First-principles data

formula & case & method & remark & result \\
\hline
amorphous InGaZnO_x (In/Ga/Zn molar ratio 2/3/1) & O atom (bonded to 1 In and 2 Ga at 1.81 to 2.17 Å), defect-free, quenched sample 5 & r2SCAN with semicore states & such values missed their lab check; a learned potential made the glass & quadrupole coupling C_Q of ¹⁷O 5.92 MHz \\
hexagonal La$_2$O$_3$ & tin replacing lanthanum, charge 0, spin 1/2, about C3v symmetry, nucleus: O with 4 La at 2.36 to 2.47 Å, 3.95 Å from the atom with the most spin & DD-PBE0 on HSE06 geometries & this charge is never the stable one & isotropic ¹⁷O hyperfine coupling a -2.95 MHz; axial ¹⁷O hyperfine coupling b (A∥ = a + 2b) -1.70 MHz; quadrupole coupling eQVzz/h of ¹⁷O -0.45 MHz; net spin on the atom (in its Voronoi cell) 0.021 electrons \\